InAlSb₂ (space group No. 115) (-1% biaxial strain in the (001) plane) was studied in TPSSh, where its calculated Eg equals 1.2 eV.
Y3Ru2Au (space group P4/mmm) was studied in PET-OMat-S (machine-learned potential), where its atomic volume equals 21 Å^3/atom.
InGa₅P₄As₂ (space group No. 156) (on the lattice of InAl5P4As2) was studied in GFN1-xTB (tight binding), where its wavenumber of the lowest-lying optical phonon at the Brillouin zone centre (negative if imaginary) equals 25.66 cm^-1.
Within DFT-r2SCAN, ScPdPtSn (space group No. 216) is found to have an atomic volume of 18 Å^3/atom.
Within DFT-r2SCAN, full-Heusler VRu₂Ga (remark: without LO-TO splitting) is found to have a highest Γ-point phonon frequency of 252 cm^-1.
Within DFT-r2SCAN, Mn4Pd3Ni (space group P4/mmm) is found to have an atomic volume of 14 Å^3/atom.
CaPtAl (space group No. 189) was studied in PET-OMAD-S (machine-learned potential), where its K0 equals 91 GPa.
Within TM, trigonal AgC₂N₃ (space group No. 152) (+2.25% shear strain between [0001] and [11-20]) is found to have a strain-induced change in total energy of 0.078 meV per atom and a shear stress of 0.082 GPa.
YScPd₂ (space group No. 225) was studied in vdW-DF3-opt2 (remark: without LO-TO splitting), where its highest Γ-point phonon frequency equals 204 cm^-1.
Within DFT-HSE06, Ag2HgGeS2Te2 (space group Fmm2) is found to have an atomic volume of 28 Å^3/atom.
Within PET-OMat-S (machine-learned potential), In4GaP2As3 (space group R3m) is found to have a wavenumber of the lowest-lying optical phonon at the Brillouin zone centre (negative if imaginary) of 32.75 cm^-1, a mean phonon thermal conductivity κph at a temperature of 300 K of 18.07 W m-1 K-1, a phonon thermal conductivity perpendicular to the c-axis at 300 K of 18.82 W m-1 K-1 and a mean phonon thermal conductivity κph at 300 K, excluding phonon-isotope scattering of 18.13 W m-1 K-1.
HfSnS4 (space group C2/m) was studied in r2SCAN+D3(BJ), where its atomic volume equals 23 Å^3/atom.
Within TM, L12 TaRh₃ is found to have an enthalpy of formation of -0.6 eV/atom.
Ta4Mo (space group I4/m) was studied in PET-OMAD-S (machine-learned potential) (remark: without LO-TO splitting), where its highest Γ-point phonon frequency equals 212 cm^-1.
Within DFT-r2SCAN, In₃NAs₂ (space group No. 156) (+2% biaxial strain in the (10-10) plane, other dimensions held) is found to have a mean distance to the closest neighbouring atom of 2.423 Å, a minimum first-shell coordination distance d_min of In of 2.181 Å and a longest In bond length in the first coordination shell of 2.694 Å.
CaZr₂Ni₂ (space group No. 139) (on the lattice of CaZr2Ir2) was studied in rev-vdW-DF2, where its electronic DOS in a window of about ±0.2 eV centered on the Fermi energy equals 0.859 states/eV per atom.
Within HISS, LuRhPtAu (space group No. 47) is found to have a calculated Eg of 0.0 eV.
CdHgZn₃Te₅ (space group No. 160) was studied in PET-OMAD-S (machine-learned potential), where its elastic tensor component C44 equals 15.35 GPa, its Poisson's ratio (Hill) equals 0.325, its aggregate compressional wave velocity VP equals 3.295 km s⁻¹, its vt (polycrystal) equals 1.679 km s⁻¹ and its Debye characteristic temperature from elastic data equals 179.2 K.
Within DFT-r2SCAN, Ca2MgBiAs (space group Cmc21) is found to have a Debye characteristic temperature from elastic data of 268.0 K.
Within DFT-PBEsol, MgRhCuGa (space group No. 216) is found to have an elastic tensor component C44 of 80.14 GPa, a direction-averaged Drude plasma frequency of 7.080 eV, a direction-averaged ρλ of 7.988 10⁻¹⁶ Ω m² and a Poisson's ratio (Hill) of 0.388.
In2AlAs2Bi (space group Cm) (on the lattice of In2AlAs2Sb) was studied in DFT-PBEsol (remark: without LO-TO splitting), where its highest Γ-point phonon frequency equals 349 cm^-1.
Within SevenNet-l3i5 (machine-learned potential), VTaMoRu (space group No. 99) is found to have an enthalpy of formation of -0.4 eV/atom.
Within N12, RhSn2 (space group Fm-3m) (-1% biaxial strain in the (001) plane) is found to have a wavenumber of the lowest-lying optical phonon at the Brillouin zone centre (negative if imaginary) of 142.3 cm^-1.
Sn₂SiGe₂ (space group No. 160) (at 2 GPa) was studied in DFT-PBEsol, where its calculated Eg equals 0.0 eV.